First-principles data

Ga1 In1 O4 Zn1 [#10], $\mathrm{W_{Ga}}$ center, Ga and Zn ordered in rows, charge +1, spin 1, about Cs symmetry, nucleus: O with 1 W at 2.03 Å and 3 In at 2.21 to 2.26 Å, 2.03 Å from the atom with the most spin / PBEsol on HSE06 geometries / a$_{iso}$(¹⁷O): -3.99 MHz / ¹⁷O dipolar hyperfine coupling T (A∥ = a$_{iso}$ + 2T): 2.35 MHz / ¹⁷O NQCC: -0.74 MHz / net spin within the atom's Voronoi cell: 0.085 electrons
Ge(111), with one H on each top Ge atom, etch step (*Ge)SiH(OH)2 + H2O(g) → *GeH + SiH(OH)3(g) (H2O breaking the last Si-Ge back bond), 1.25 nm² cell / transition-state theory on RPBE//r²SCAN+rVV10 (remark: r2SCAN+rVV10 missed its lab check on barriers) / log10 of the rate of passage through the TS in s⁻¹ per free site from the gas-phase reactant at 1 Torr and 25 °C: -15.4 / log10 of the rate of passage through the TS in s⁻¹ per free site from the gas-phase reactant at 1 Torr and 250 °C: -7.9 / log10 of the rate of passage through the TS in s⁻¹ per free site from the gas-phase reactant at 1 Torr and 600 °C: -3.8